gaseous InCl(NMe3), name: chloro(trimethylamine)indium by G0W0@ωB97X-D3(BJ)//ωB97X-D3(BJ) (remark: not checked against measurements) => ionisation energy of occupied level 2, counted from the highest, degenerate levels grouped 10.0 eV, ionisation energy of occupied level 3, counted from the highest, degenerate levels grouped 10.2 eV, ionisation energy of occupied level 4, counted from the highest, degenerate levels grouped 10.2 eV, ionisation energy of occupied level 5, counted from the highest, degenerate levels grouped 12.4 eV, ionisation energy of occupied level 6, counted from the highest, degenerate levels grouped 13.6 eV, ionisation energy of occupied level 7, counted from the highest, degenerate levels grouped 13.9 eV
gaseous Sb(OH)(OiPr)2, name: hydroxodiisopropoxoantimony by G0W0@ωB97X-D3(BJ)//ωB97X-D3(BJ) (remark: not checked against measurements) => ionisation energy of occupied level 2, counted from the highest, degenerate levels grouped 10.2 eV, ionisation energy of occupied level 3, counted from the highest, degenerate levels grouped 10.7 eV, ionisation energy of occupied level 4, counted from the highest, degenerate levels grouped 11.7 eV, ionisation energy of occupied level 5, counted from the highest, degenerate levels grouped 12.1 eV, ionisation energy of occupied level 6, counted from the highest, degenerate levels grouped 12.6 eV, ionisation energy of occupied level 7, counted from the highest, degenerate levels grouped 12.9 eV
gaseous In(NH2)3, name: triamidoindium by G0W0@ωB97X-D3(BJ)//ωB97X-D3(BJ) (remark: not checked against measurements) => ionisation energy of occupied level 2, counted from the highest, degenerate levels grouped 10.2 eV, ionisation energy of occupied level 3, counted from the highest, degenerate levels grouped 12.0 eV, ionisation energy of occupied level 4, counted from the highest, degenerate levels grouped 14.7 eV, ionisation energy of occupied level 5, counted from the highest, degenerate levels grouped 15.9 eV, ionisation energy of occupied level 6, counted from the highest, degenerate levels grouped 23.7 eV, ionisation energy of occupied level 7, counted from the highest, degenerate levels grouped 24.2 eV
gaseous Al(NCO)3, name: tris(isocyanato)aluminium by G0W0@ωB97X-D3(BJ)//ωB97X-D3(BJ) (remark: not checked against measurements) => ionisation energy of occupied level 2, counted from the highest, degenerate levels grouped 11.8 eV, ionisation energy of occupied level 3, counted from the highest, degenerate levels grouped 12.1 eV, ionisation energy of occupied level 4, counted from the highest, degenerate levels grouped 12.4 eV, ionisation energy of occupied level 5, counted from the highest, degenerate levels grouped 16.4 eV, ionisation energy of occupied level 6, counted from the highest, degenerate levels grouped 17.3 eV, ionisation energy of occupied level 7, counted from the highest, degenerate levels grouped 17.6 eV
gaseous AlH2F, name: fluorodihydridoaluminium by G0W0@ωB97X-D3(BJ)//ωB97X-D3(BJ) (remark: not checked against measurements) => ionisation energy of occupied level 2, counted from the highest, degenerate levels grouped 14.0 eV, ionisation energy of occupied level 3, counted from the highest, degenerate levels grouped 15.2 eV, ionisation energy of occupied level 4, counted from the highest, degenerate levels grouped 16.8 eV, ionisation energy of occupied level 5, counted from the highest, degenerate levels grouped 36.2 eV
gaseous Al(iPr)3, name: triisopropylaluminium by G0W0@ωB97X-D3(BJ)//ωB97X-D3(BJ) (remark: not checked against measurements) => ionisation energy of occupied level 2, counted from the highest, degenerate levels grouped 11.3 eV, ionisation energy of occupied level 3, counted from the highest, degenerate levels grouped 11.9 eV, ionisation energy of occupied level 4, counted from the highest, degenerate levels grouped 13.5 eV, ionisation energy of occupied level 5, counted from the highest, degenerate levels grouped 13.9 eV, ionisation energy of occupied level 6, counted from the highest, degenerate levels grouped 14.7 eV, ionisation energy of occupied level 7, counted from the highest, degenerate levels grouped 15.3 eV
gaseous Ga(SiMe3)Cl2, name: dichloro(trimethylsilyl)gallium by G0W0@ωB97X-D3(BJ)//ωB97X-D3(BJ) (remark: not checked against measurements) => ionisation energy of occupied level 2, counted from the highest, degenerate levels grouped 11.1 eV, ionisation energy of occupied level 3, counted from the highest, degenerate levels grouped 11.4 eV, ionisation energy of occupied level 4, counted from the highest, degenerate levels grouped 11.6 eV, ionisation energy of occupied level 5, counted from the highest, degenerate levels grouped 11.9 eV, ionisation energy of occupied level 6, counted from the highest, degenerate levels grouped 12.6 eV, ionisation energy of occupied level 7, counted from the highest, degenerate levels grouped 14.1 eV
gaseous ZnMe2, name: dimethylzinc by G0W0@ωB97X-D3(BJ)//ωB97X-D3(BJ) (remark: not checked against measurements) => ionisation energy of occupied level 2, counted from the highest, degenerate levels grouped 11.4 eV, ionisation energy of occupied level 3, counted from the highest, degenerate levels grouped 13.4 eV, ionisation energy of occupied level 4, counted from the highest, degenerate levels grouped 13.7 eV, ionisation energy of occupied level 5, counted from the highest, degenerate levels grouped 16.5 eV, ionisation energy of occupied level 6, counted from the highest, degenerate levels grouped 16.7 eV, ionisation energy of occupied level 7, counted from the highest, degenerate levels grouped 21.6 eV
gaseous InMe2F, name: fluorodimethylindium by G0W0@ωB97X-D3(BJ)//ωB97X-D3(BJ) (remark: not checked against measurements) => ionisation energy of occupied level 2, counted from the highest, degenerate levels grouped 11.5 eV, ionisation energy of occupied level 3, counted from the highest, degenerate levels grouped 12.5 eV, ionisation energy of occupied level 4, counted from the highest, degenerate levels grouped 14.2 eV, ionisation energy of occupied level 5, counted from the highest, degenerate levels grouped 14.3 eV, ionisation energy of occupied level 6, counted from the highest, degenerate levels grouped 14.5 eV, ionisation energy of occupied level 7, counted from the highest, degenerate levels grouped 22.1 eV
gaseous SnCl(OEt), name: chloro(ethoxo)tin by G0W0@ωB97X-D3(BJ)//ωB97X-D3(BJ) (remark: not checked against measurements) => ionisation energy of occupied level 2, counted from the highest, degenerate levels grouped 10.4 eV, ionisation energy of occupied level 3, counted from the highest, degenerate levels grouped 10.8 eV, ionisation energy of occupied level 4, counted from the highest, degenerate levels grouped 11.5 eV, ionisation energy of occupied level 5, counted from the highest, degenerate levels grouped 13.3 eV, ionisation energy of occupied level 6, counted from the highest, degenerate levels grouped 13.9 eV, ionisation energy of occupied level 7, counted from the highest, degenerate levels grouped 14.8 eV
gaseous Te(iPr)2, name: diisopropyltellurium by G0W0@ωB97X-D3(BJ)//ωB97X-D3(BJ) (remark: not checked against measurements) => ionisation energy of occupied level 2, counted from the highest, degenerate levels grouped 9.6 eV, ionisation energy of occupied level 3, counted from the highest, degenerate levels grouped 10.1 eV, ionisation energy of occupied level 4, counted from the highest, degenerate levels grouped 12.4 eV, ionisation energy of occupied level 5, counted from the highest, degenerate levels grouped 12.5 eV, ionisation energy of occupied level 6, counted from the highest, degenerate levels grouped 13.9 eV, ionisation energy of occupied level 7, counted from the highest, degenerate levels grouped 14.3 eV
gaseous Ca(OH)2, name: dihydroxocalcium by G0W0@ωB97X-D3(BJ)//ωB97X-D3(BJ) (remark: not checked against measurements) => ionisation energy of occupied level 2, counted from the highest, degenerate levels grouped 10.3 eV, ionisation energy of occupied level 3, counted from the highest, degenerate levels grouped 14.3 eV, ionisation energy of occupied level 4, counted from the highest, degenerate levels grouped 15.3 eV, ionisation energy of occupied level 5, counted from the highest, degenerate levels grouped 28.3 eV
gaseous InEt, name: ethylindium by G0W0@ωB97X-D3(BJ)//ωB97X-D3(BJ) (remark: not checked against measurements) => ionisation energy of occupied level 2, counted from the highest, degenerate levels grouped 11.4 eV, ionisation energy of occupied level 3, counted from the highest, degenerate levels grouped 12.2 eV, ionisation energy of occupied level 4, counted from the highest, degenerate levels grouped 12.5 eV, ionisation energy of occupied level 5, counted from the highest, degenerate levels grouped 14.4 eV, ionisation energy of occupied level 6, counted from the highest, degenerate levels grouped 14.8 eV, ionisation energy of occupied level 7, counted from the highest, degenerate levels grouped 19.5 eV
gaseous Te(iPr)Cl, name: chloro(isopropyl)tellurium by G0W0@ωB97X-D3(BJ)//ωB97X-D3(BJ) (remark: not checked against measurements) => ionisation energy of occupied level 2, counted from the highest, degenerate levels grouped 10.2 eV, ionisation energy of occupied level 3, counted from the highest, degenerate levels grouped 11.9 eV, ionisation energy of occupied level 4, counted from the highest, degenerate levels grouped 12.5 eV, ionisation energy of occupied level 5, counted from the highest, degenerate levels grouped 12.9 eV, ionisation energy of occupied level 6, counted from the highest, degenerate levels grouped 14.3 eV, ionisation energy of occupied level 7, counted from the highest, degenerate levels grouped 14.8 eV
gaseous InI, name: indium monoiodide by G0W0@ωB97X-D3(BJ)//ωB97X-D3(BJ) (remark: not checked against measurements) => ionisation energy of occupied level 2, counted from the highest, degenerate levels grouped 9.4 eV, ionisation energy of occupied level 3, counted from the highest, degenerate levels grouped 12.6 eV, ionisation energy of occupied level 4, counted from the highest, degenerate levels grouped 20.1 eV, ionisation energy of occupied level 5, counted from the highest, degenerate levels grouped 25.0 eV
gaseous MgFCl, name: chlorofluoromagnesium by G0W0@ωB97X-D3(BJ)//ωB97X-D3(BJ) (remark: not checked against measurements) => ionisation energy of occupied level 2, counted from the highest, degenerate levels grouped 13.0 eV, ionisation energy of occupied level 3, counted from the highest, degenerate levels grouped 13.9 eV, ionisation energy of occupied level 4, counted from the highest, degenerate levels grouped 14.7 eV, ionisation energy of occupied level 5, counted from the highest, degenerate levels grouped 24.4 eV, ionisation energy of occupied level 6, counted from the highest, degenerate levels grouped 34.8 eV